r²SCAN with HSE06 band edges run on Ca₂PdO₄ in Pbam, oxygen self-interstitial (Oᵢ), equilibrated with the crystal's decomposition phases (remark: further charges may be stable) finished: E_f(q = 0, EF = E_VBM) = 1.19 eV, E_f(q = -1, EF = E_VBM) = 3.03 eV
r²SCAN with HSE06 band edges run on wurtzite-derived Mg₂SbN₃ in Cmc2₁, lithium on the magnesium site (Li(Mg)), equilibrated with the crystal's decomposition phases (remark: further charges may be stable) finished: E_f(q = +1, EF = E_VBM) = 1.55 eV, E_f(q = 0, EF = E_VBM) = 2.39 eV, E_f(q = -1, EF = E_VBM) = 3.41 eV
r²SCAN with HSE06 band edges run on SrCaZnP₂ in Cmc2₁, vacancy on the zinc sublattice (V(Zn)), at the defect's most favorable μ limit (remark: further charges may be stable) finished: E_f(q = +2, EF = E_VBM) = 1.44 eV, E_f(q = +1, EF = E_VBM) = 1.92 eV, E_f(q = 0, EF = E_VBM) = 2.05 eV, E_f(q = -2, EF = E_VBM) = 2.17 eV
r²SCAN with HSE06 band edges run on Ca2TiSnSi2O10 in P-1, Sn vacancy, in the growth that favours it most finished: E_f(q = +4, EF = E_VBM) = 1.33 eV, E_f(q = +3, EF = E_VBM) = 1.94 eV, E_f(q = +2, EF = E_VBM) = 3.18 eV, E_f(q = +1, EF = E_VBM) = 4.58 eV, E_f(q = -1, EF = E_VBM) = 8.71 eV, E_f(q = -3, EF = E_VBM) = 13.87 eV
r²SCAN with HSE06 band edges run on cubic strontium titanate in Pm-3m, titanium on the strontium site (Ti(Sr)), at the defect's most favorable μ limit (remark: further charges may be stable; The perfect crystal gains by a distortion that a defect or a carrier set off in another calculation, so it is probably unstable at 0 K, and these numbers are for the undistorted form) finished: E_f(q = +2, EF = E_VBM) = -4.46 eV, E_f(q = +1, EF = E_VBM) = -1.82 eV
r²SCAN with HSE06 band edges run on BaY₂Si₂O₇F₂ in P-1, chlorine on the oxygen site (Cl(O)), most favourable growth environment for this defect, position 2i, (x, y, z) = (0.29, 0.55, 0.64) (remark: further charges may be stable) finished: E_f(q = +1, EF = E_VBM) = -1.27 eV, E_f(q = 0, EF = E_VBM) = 4.34 eV, E_f(q = -1, EF = E_VBM) = 8.57 eV
r²SCAN+rVV10 with HSE06 band edges run on HgCd2S3 in Cmc21, S vacancy, site 4a at 0 0.17 0.62, in the growth that favours it most (remark: further charges may be stable) finished: E_f(q = +2, EF = E_VBM) = -0.09 eV, E_f(q = 0, EF = E_VBM) = 1.32 eV
r²SCAN with HSE06 band edges run on TiGeO₄ in Cmmm, oxygen self-interstitial (Oᵢ), at the defect's most favorable μ limit (remark: further charges may be stable) finished: E_f(q = 0, EF = E_VBM) = 3.79 eV, E_f(q = -1, EF = E_VBM) = 6.80 eV, E_f(q = -2, EF = E_VBM) = 8.94 eV